| compound | theory | remark | energy change upon incorporation by exchange with a surface atom [eV] |
|---|---|---|---|
| single Co adatom on Pd-substituted Cu(100) (Pd in 1/4 of the top layer) | r2SCAN+rVV10 | the added element's arrangement is assumed | -0.180 |
| single Pt adatom on the Ir(100) surface | r2SCAN+rVV10 | - | 0.623 |
| lone W atom adsorbed on Pt(111) with both in-plane lattice constants expanded by 1.5% | PBEsol | - | -1.905 |
| single Ni adatom on the Ag(100) surface | r2SCAN+rVV10 | - | -0.241 |
| a single Co adatom on Al(111) with Ge in a quarter of its top layer | r2SCAN+rVV10 | the adatom is metastable, as it's lower once it enters or rearranges the surface; functionals disagree on its spin; the added element's arrangement is assumed | -2.152 |
| single Si adatom on the Mg(0001) surface | r2SCAN+rVV10 | - | -0.606 |
| single Cr adatom on the Pd(100) surface | PBEsol | - | -0.327 |